Computed values

formula	symmetry	method	result
barium gallate	P6_322	r²SCAN + spin-orbit coupling	valence-band spin-splitting energy 0.00 meV; energy separation of the spin-split conduction bands 0.00 meV
carbon disulphide	Cmce	r²SCAN + spin-orbit coupling	valence-band spin-splitting energy 0.00 meV; linear-in-k valence-band spin-splitting parameter 0.00 eV Å; energy separation of the spin-split conduction bands 0.00 meV; conduction-band spin-splitting constant α 0.00 eV Å